{"formula": "(010) Mg2AgInSe4 surface", "sg": "Cm", "case": "10.6 Å slab", "xc": "DFT (PBEsol)", "computed VBM–CBM gap [eV]": 1.01}
{"formula": "GeO", "sg": "Pmn21", "case": "sheet, 1 layer", "xc": "TASK", "computed VBM–CBM gap [eV]": 3.83}
{"formula": "YAgSe2", "sg": "P212121", "xc": "HSE03", "computed VBM–CBM gap [eV]": 1.93}
{"formula": "Sc2Cu6Ge", "sg": "C2/m", "xc": "OFR2", "computed VBM–CBM gap [eV]": 0.00}
{"formula": "Pt2CoNi4Al7", "sg": "Pm", "xc": "TPSS", "computed VBM–CBM gap [eV]": 0.00}
{"formula": "(100) MgMnP surface", "sg": "P4/nmm", "case": "9.3 Å slab", "xc": "hybrid DFT (HSE06)", "computed VBM–CBM gap [eV]": 0.00}
{"formula": "(11-20) Hf4AuGaN2 surface", "sg": "P-6m2", "case": "6.4 Å slab", "xc": "hybrid DFT (HSE06)", "computed VBM–CBM gap [eV]": 0.00}
{"formula": "(110) MoCu4 surface", "sg": "I4/mmm", "case": "3.6 Å slab", "xc": "r2SCAN+SOC", "computed VBM–CBM gap [eV]": 0.00}
{"formula": "(010) ordered AlAs0.4Sb0.6 surface", "sg": "Cm", "case": "8.4 Å slab", "xc": "hybrid DFT (HSE06)", "computed VBM–CBM gap [eV]": 1.44}
{"formula": "(010) SrPtCuAl5 surface", "sg": "Imm2", "case": "18.2 Å slab", "xc": "hybrid DFT (HSE06)", "computed VBM–CBM gap [eV]": 0.00}
{"formula": "TaMo3", "sg": "C2/m", "xc": "hybrid DFT (HSE06)", "computed VBM–CBM gap [eV]": 0.00}
{"formula": "(001) Ti3Ta2C4 surface", "sg": "C2/m", "case": "19.6 Å slab", "xc": "r2SCAN+SOC", "computed VBM–CBM gap [eV]": 0.00}
{"formula": "(010) K2PbSSe surface", "sg": "P21/m", "case": "10.8 Å slab", "xc": "HISS", "computed VBM–CBM gap [eV]": 2.25}
{"formula": "(100) Ta2Ni3 surface", "sg": "P4/nmm", "case": "9.4 Å slab", "xc": "hybrid DFT (HSE06)", "computed VBM–CBM gap [eV]": 0.00}
{"formula": "CsClF2", "sg": "Pnnm", "xc": "DFT (PBEsol)", "computed VBM–CBM gap [eV]": 3.78}
{"formula": "CuPSe", "sg": "Pnma", "xc": "HSEsol", "computed VBM–CBM gap [eV]": 0.00}